DFT results

TiSi₂ in Cmcm, Si excess of 0.2 at.% / r2SCAN + dilute-defect thermodynamics (remark: this method missed its lab check on diffusion in compounds; a lower path may exist) / effective activation energy at 300 °C of diffusion by the Ti vacancy, formation plus migration (along b) 6.63 eV / effective activation energy at 300 °C of diffusion by the divacancy, formation plus migration (along b) 4.67 eV / effective activation energy at 300 °C of diffusion by the Ti interstitial, formation plus migration (along b) 9.39 eV
Al2Ti in Cmmm, 0.2 at.% excess Ti, with the a axis shorter than b / r2SCAN + dilute-defect thermodynamics (remark: this method missed its lab check on diffusion in compounds; uses lower magnetic states in which it wasn't relaxed) / effective activation energy at 300 °C of diffusion by the Ti vacancy, formation plus migration (along b) 4.66 eV / effective activation energy at 300 °C of diffusion by the Ti antisite-vacancy pair, formation plus migration (along b) 3.28 eV